When substitutional carbon on the zirconium site in zircon-type ZrSiO4 is calculated with DD-RSH-CAM, the transition level above valence band (+1/0) is 2.25 eV, the transition level below conduction band (+1/0) is 5.75 eV, the transition level above valence band (0/-1) is 5.05 eV, the transition level below conduction band (0/-1) is 2.95 eV, the transition level above valence band (-1/-2) is 5.65 eV and the transition level below conduction band (-1/-2) is 2.35 eV.

We ran r²SCAN+rVV10 with HSE06 band edges + a polaron self-interaction correction on substitutional tellurium on the selenium site in cristobalite-like GeSe2 [I-42d, tetragonal] (remark: may be too deep) and found that its transition level above valence band (+1/0) is 0.23 eV and its transition level below conduction band (+1/0) is 2.14 eV.